Calculated properties

With r2SCAN + T-matrix and Boltzmann transport, we obtain for a vacancy on O's site in ZnInGaO4 in R3m (ordered model, (1 Zn + 3 In)-coordinated O site, neutral, 1e20 defects/cm³) (remark: this method missed its lab check; the real, disordered material conducts heat much less well; a lower structure may have been missed; this charge state may not be the stable one) an avg. phonon-defect relaxation rate 1/τ_def (f = 0.5 THz) of 0.090 ns⁻¹ and an avg. phonon-defect relaxation rate 1/τ_def (f = 1 THz) of 2.7 ns⁻¹.